DFT results

Formula  Space group  Case  Functional  Remark  Energy of formation [eV/atom]
Cd₂InSbO₆  R3  -  PBEsol+D3(BJ)  -  -1.41
CsCuF₄  P4/mmm  -  SevenNet-0 (machine-learned potential)  -  -1.89
Mn₃Ga₄  Immm  -  r2SCAN  doubtful: it includes the strain energy of another functional's geometry  -0.06
NiAg₂CuO₄  P2/m  -  MS0  doubtful: it includes the strain energy of another functional's geometry  -0.70
BiInSb₂Te₆  C2  C2 ordered phase, 54% dissimilar pairs  r2SCAN  doubtful: it includes the strain energy of another functional's geometry  -0.08
ordered In₀.₅Ga₀.₅As₀.₅Sb₀.₅  Pmmn  -  PBEsol  -  -0.02
SnAu2SbBi2  Cm  -  r2SCAN  doubtful: it includes the strain energy of another functional's geometry  0.03
Ta₄Ru₃Co  I4/mmm  -  r2SCAN  -  -0.29
CoPd2Ni4  R3m  -  SOGGA  doubtful: it includes the strain energy of another functional's geometry  0.09
CaMg₂S₃  C2/c  -  PET-OMAD-S (machine-learned potential)  -  -1.71
CaLaIn₄  F-43m  -  PBEsol  -  -0.45
MgAu5Sn  P4/mmm  -  PBEsol  -  -0.24
WNi4  I4/m  -  r2SCAN  -  -0.06
YAgCd  C2/m  -  PET-OMAD-S (machine-learned potential)  -  -0.33
Mo2WSnS8  Amm2  -  optB88-vdW  doubtful: it includes the strain energy of another functional's geometry  -0.63
InGa4P4Sb  Imm2  -  vdW-DF3-opt1  doubtful: it includes the strain energy of another functional's geometry  -0.27
Ga2Al4N5P  P3m1  -  PET-OMat-S (machine-learned potential)  -  -0.89
ScZrBi  I4/mmm  -  PBEsol  -  -0.57
W₅As₄  I4/m  -  PBEsol  -  -0.07
Hf3Mo4N7  C2/m  -  r2SCAN  -  -0.99
MgCoC₄N₄Se₄  I-4  -  LDA  doubtful: it includes the strain energy of another functional's geometry  0.22
PdNiAuIn  Pmmm  -  PBEsol  -  -0.27
ordered Zr₀.₅Hf₀.₅WC₂  C2/m  -  SevenNet-0 (machine-learned potential)  -  -0.51
TiCoPtZn  F-43m  -  r2SCAN  not the ground state  -0.64